First-principles data

1. F_O in amorphous In-Ga-Zn-O (In:Ga:Zn = 5:1:6), where the removed O had bonds to Zn (2.02 and 2.24 Å) and In (2.14 and 2.36 Å): HISS (remark: a learned potential made the glass; not checked against measurements; one site in one model) incorporation energy of ½F2 into the O vacancy (initial charge 0, final charge +1, Fermi energy at the CBM, negative if exothermic) -4.47 eV, incorporation energy of ½F2 into the O vacancy (initial charge +2, final charge +1, Fermi energy at the CBM, negative if exothermic) -4.97 eV
2. N on O's site in amorphous InGaZnO4 (cooled at 270 K/ps), at an O site originally bonded to Ga at 1.84 Å, Zn at 2.05 Å, In at 2.14 Å, Zn at 2.18 Å: DD-PBE0 (remark: a learned potential made the glass; not checked against measurements, and a related check on crystals missed; one site in one model) incorporation energy of ½N2 into the O vacancy (initial charge 0, final charge -1, Fermi energy at the CBM, negative if exothermic) -0.64 eV, incorporation energy of ½N2 into the O vacancy (initial charge +2, final charge -1, Fermi energy at the CBM, negative if exothermic) -2.61 eV
3. F_O in amorphous In-Ga-Zn-O (In:Ga:Zn = 2:3:1), in place of an O atom that had two Ga neighbors at 1.84 and 1.85 Å and one In neighbor at 2.16 Å: HISS (remark: a learned potential made the glass; not checked against measurements; one site in one model) incorporation energy of ½F2 into the O vacancy (initial charge 0, final charge +1, Fermi energy at the CBM, negative if exothermic) -4.33 eV, incorporation energy of ½F2 into the O vacancy (initial charge +2, final charge +1, Fermi energy at the CBM, negative if exothermic) -5.35 eV
4. F_O in amorphous Ga-Zn oxide (Ga:Zn = 2:1), at the oxygen site whose three bonds to gallium measured 1.84, 1.86 and 1.87 Å before defect formation: HISS (remark: a learned potential made the glass; not checked against measurements; one site in one model) incorporation energy of ½F2 into the O vacancy (initial charge 0, final charge +1, Fermi energy at the CBM, negative if exothermic) -3.74 eV, incorporation energy of ½F2 into the O vacancy (initial charge +2, final charge +1, Fermi energy at the CBM, negative if exothermic) -6.18 eV